Simulation summary

Mg4CI4 (I4/mmm, #139) | SevenNet-l3i5 (machine-learned potential) (remark: doubtful: it relaxed to a cell whose proportions differ from the given one's by over 8%; without LO-TO splitting) | highest-frequency Γ mode without LO–TO splitting: 437 cm⁻¹
ZnPb3O4 (P4mm, #99), +0.5% [100] uniaxial strain | r2SCAN+rVV10 | computed smallest direct gap: 1.984 eV
CdSc2O4 (Fd-3m, #227), in the unit cell of CdIn2O4 | DFT (PBEsol) | average nearest-neighbor distance ⟨dNN⟩: 2.174 Å | mean distance between the scandium site and the 6 closest atoms: 2.159 Å
TiTaSiGe (Pmmm, #47) | DFT (PBE) | longest Si bond length in the first coordination shell: 3.028 Å